Calculations on LiMgVF6 [P42nm] with HSE06 yield a calculated electronic band gap of 3.68 eV.

With HSE06, we obtain for Cu2BS3 [Cc] a calculated electronic band gap of 0.00 eV.

Calculations on In5ICl4 [C2/m] with HSE06 yield a calculated electronic band gap of 1.31 eV.

Calculations on Ba2LaSe3 [P-3m1] with r2SCAN+rVV10 yield a calculated electronic band gap of 0.00 eV.

With HSE06, we obtain for BaCu4P2 [R-3m] a calculated electronic band gap of 0.00 eV.

Calculations on TlMnFe2Cl8 [P1] with HSE06 yield a calculated electronic band gap of 1.50 eV.

With HSE06, we obtain for Na4BeF6 [Cc] a calculated electronic band gap of 8.10 eV.

Calculations on C12H16Br2MnN8 [C2/c] with HSE06 yield a calculated electronic band gap of 4.50 eV.

Calculations on LiN3·H2O [P63/mcm] with HSE06 yield a calculated electronic band gap of 5.01 eV.

With HSE06, we obtain for CuIr2O6 [P42/mnm] a calculated electronic band gap of 0.51 eV.

With r2SCAN, we obtain for Ca3Cu3Ga8 [Immm] a calculated electronic band gap of 0.00 eV.

Calculations on Tl6MgBr8 [Fm-3m] with HSE06 yield a calculated electronic band gap of 3.01 eV.